Simulation summary

## clean (-111)-oriented monoclinic ZrO2 surface, surface Zr atom (bonded to 6 O, and to N of the adsorbate; 1.4 Å below the adsorbate-free surface's top heavy atom; one of 2 alike) beside intact adsorbed N2H4, 0.75 nm⁻² coverage
HSE06 ΔSCF on r²SCAN+rVV10 geometries results
remark: its lab check passed, but had no case like this; less sure for a transition metal in a compound
Zr 3d5/2 binding energy shift relative to the substrate peak: 0.04 eV

## clean C54-TiSi2(001) slab, Zr atom (bonded to 3 N and 5 C, and to Si of the surface) of intact adsorbed ZrCp(NMe2)3, 0.64 nm⁻² coverage
PBEsol ΔSCF on r²SCAN+rVV10 geometries results
remark: not checked against measurements; the thin slab distorts; the surface is metastable, as it has a lower form; at best metastable, as a reacted form is lower; less sure for a transition metal in a compound
core-level Zr 3d5/2 binding-energy shift (relative to Zr bonded to 3 N and 5 C in gaseous ZrCp(NMe2)3, after adding the adsorbate-free surface's work function): -0.52 eV

## fluorinated monoclinic HfO2(-111) surface (18.3 F/nm²), Zr atom (bonded to 3 N and 5 C, and to F of the surface) of intact adsorbed ZrCp(NMe2)3, 0.76 nm⁻² coverage
r²SCAN ΔSCF on r²SCAN+rVV10 geometries results
remark: not checked against measurements; the surface is metastable, as it has a lower form; partly dissociated, with a bond stretched by over 18%; a bond of the surface opens; less sure for a transition metal in a compound
ΔBE Zr 3d5/2 vs. isolated ZrCp(NMe2)3 molecule (Zr bonded to 3 N and 5 C): 2.01 eV
initial-state part of the Zr 3d5/2 shift (relative to Zr bonded to 3 N and 5 C in gaseous ZrCp(NMe2)3): 2.79 eV
final-state (screening) part of the Zr 3d5/2 shift (relative to Zr bonded to 3 N and 5 C in gaseous ZrCp(NMe2)3): -0.78 eV